DFT results

polar orthorhombic (Pca21) Hf0.5Zr0.5O2 with Mg on 6.25% of the cation sites and compensating vacancies on 3.12% of the O sites, (001) film at +2% biaxial strain, one quasi-random Hf15Zr15Mg2O62 cell / r2SCAN+rVV10 / mean polar shift of the anions from ideal fluorite positions: 0.228 angstrom